Simulation summary

La2Ni3IrSn4 [P-4m2], neutral point defect v_La, 30-atom cell by BEEF-vdW -> N(E) within ~0.4 eV of EF 0.684 states/eV per atom
AgSn2Sb3 [Cc], Ga substituting for Sn (site 2 of 2), 1 in 12 by DFT (PBEsol) -> N(E) within ~0.4 eV of EF 0.205 states/eV per atom
Au2CuZrTe4 [Fmm2] by GAM -> N(E) within ~0.4 eV of EF 0.602 states/eV per atom
Hf5TiN6 [P2/m] by optB88-vdW -> N(E) within ~0.4 eV of EF 0.331 states/eV per atom